First-principles data

Bi2 Rb2 Se6 U1 (C2/m) was studied in r2SCAN+rVV10, where its shortest U–Se bond length equals 2.84 Å, its shortest Bi–Se bond length equals 2.93 Å and its shortest Rb–Se bond length equals 3.43 Å.
Cr1 Zn2 (C2/m) was studied in r2SCAN, where its first-neighbor distance r(Cr–Cr) equals 2.64 Å, its first-neighbor distance r(Zn–Zn) equals 2.67 Å and its shortest Cr–Zn bond length equals 2.68 Å.